Computed values

| Compound | System | Theory | Remark | Reacting H-C distance at the transition state [Å] | Reacting Ru-O distance at the transition state [Å] | Reacting O-H distance at the transition state [Å] | Reacting Ru-C distance at the transition state [Å] |
|---|---|---|---|---|---|---|---|
| amorphous SiO2 with 4.1 OH/nm² | reaction O-H* + Ru(C6H6)(chd) → O-Ru(C6H6)(chd·H)* (Ru(C6H6)(chd) = (benzene)(1,3-cyclohexadiene)ruthenium) at a full inhibitor layer of (dimethylamino)trimethylsilane (bound by SiMe3(NMe2) + H* → SiC3H9* + C2H7N; 2.8 per nm²), 1.45 nm² supercell | r2SCAN+rVV10 | a spectator ligand has slipped on or left its metal; one patch of a glass that a learned potential made; the slab has a lower form | 1.66 | 2.32 | 1.49 | 2.17 |